{"formula": "TaCr2Si6", "sg": "C222", "xc": "r2SCAN", "net magnetic moment [μB/atom]": 0.0}